PET-OMat-S (machine-learned potential) run on Zn3Se2Te (space group C222, No. 21), In_Zn defect (next to 3 Se and 1 Te), 1 in 12 finished: substitution energy E_sub = 1.02 eV